{"compound": "HfZrO4", "space_group": "P21", "system": "B on O's site, an ordered alloy, on the 2a site with 2 Zr + 1 Hf + 1 O neighbours at a mean 2.21 Å", "method": "r²SCAN", "m_loc(B), q = +2, PAW-sphere projection [Bohr magnetons]": 0.22, "m_loc(B), q = 0, PAW-sphere projection [Bohr magnetons]": 0.26}
{"compound": "orthorhombic Si2CN4", "space_group": "Aea2", "system": "B-on-N substitution, at the 8b Wyckoff position with 1 C nearest neighbours, average distance 1.21 Å", "method": "r²SCAN", "remark": "the spin is unsure", "m_loc(B), q = 0, PAW-sphere projection [Bohr magnetons]": 0.55, "m_loc(B), q = -1, PAW-sphere projection [Bohr magnetons]": 0.25}
{"compound": "Dy2O3", "space_group": "Ia-3", "system": "interstitial B", "method": "r²SCAN", "remark": "the spin is unsure; a lower state may be missing; this charge state isn't settled; 4f moments left out", "m_loc(B), q = 0, PAW-sphere projection [Bohr magnetons]": 0.17}
{"compound": "cubic CaF2", "system": "B-on-F substitution", "method": "r²SCAN", "remark": "the spin is unsure; this charge state isn't settled", "m_loc(B), q = +1, PAW-sphere projection [Bohr magnetons]": 0.39, "m_loc(B), q = 0, PAW-sphere projection [Bohr magnetons]": 0.70, "m_loc(B), q = -1, PAW-sphere projection [Bohr magnetons]": 0.97, "m_loc(B), q = -2, PAW-sphere projection [Bohr magnetons]": 0.63}
{"compound": "monoclinic ZrO2", "space_group": "P21/c", "system": "B on Zr's site", "method": "r²SCAN", "remark": "this charge state isn't settled", "m_loc(B), q = +2, PAW-sphere projection [Bohr magnetons]": -0.01}